First-principles data

Li₄Ta₃W₄Re₃N₁₆ in No. 38 / DFT-PBEsol / E_form: -0.87 eV atom⁻¹
Cu₃AuP₄N₈ in No. 81 / DFT-r2SCAN / volume: 10.0 Å3/atom